Calculated properties

compound, symmetry, functional, shear modulus [GPa], Young's modulus [GPa], Poisson ratio, density [g/cm³], hydrostatic bulk modulus [GPa], universal anisotropy index
CaYAuTe3, P2_1/m, r2SCAN+rVV10, 20.2, 52.4, 0.29, 6.70, 42.1, 0.55
Pd3Au2Al, Cmmm, r²SCAN, 41.1, 114, 0.39, 13.2, 167, 2.6
ordered Ag2Te0.5S2.5, I4/m, r²SCAN, 23.1, 62.7, 0.36, 6.14, 69.8, 0.53
Ba4Pd2O, I4/mmm, r²SCAN, 14.2, 37.7, 0.32, 5.75, 35.4, 0.26
DyTiGe, P4/nmm, r²SCAN, 59.6, 147, 0.24, 7.49, 93.2, 0.67
Mg2Au3Zn, P4/mmm, r²SCAN, 31.2, 85.1, 0.36, 11.6, 104, 3.2
YAlB4, Pbam, r²SCAN, 158, 368, 0.16, 4.32, 178, 0.68
Sr8Ca2La, C2/m, r²SCAN, 6.8, 17.5, 0.28, 2.65, 13.5, 3.7